Calculations on the reaction CH3CH2OH* → CH3CH2O* + H* on Rh(111) precovered with 1.9 (MeCp) per nm² (1.57 nm² cell) with RPBE//rev-vdW-DF2 (remark: the reactant is unbound in this method, so this means little) yield an activation energy from the adsorbed reactant of 0.71 eV.
Calculations on the reaction MoCp(CO)2(NO)* → Mo(cyclo[CCHCHCHCH])(CO)2(NO)* + H* on Mo(110) precovered with 9.1 CO per nm² (1.75 nm² cell) with optB88-vdW//rev-vdW-DF2 (remark: the same calculation in rev-vdW-DF2 missed its lab check on clean surfaces' barriers; an adsorbed state may be short-lived; the barrier may be too high, as the path starts above the reactants' lowest state; the layer rearranges into a higher form than its reference, and a lower one may exist) yield an activation energy from the adsorbed reactant of 2.93 eV.
With r2SCAN+rVV10//rev-vdW-DF2, we obtain for the reaction CF3C(O)O* → CF3CO* + O* on Ir(100) (remark: the same calculation in rev-vdW-DF2 missed its lab check) an activation energy from the adsorbed reactant of 0.50 eV.
Calculations on the reaction Ru(MeCp)2* → Ru(cyclo[C(CH2)CHCHCHCH])(MeCp)* + H* on Ru(0001) precovered with 10.1 H per nm² (1.59 nm² cell) with RPBE//rev-vdW-DF2 (remark: the search may have missed a lower arrangement of the layer; the reactant is unbound in this method, so this means little) yield an activation energy from the adsorbed reactant of 0.80 eV.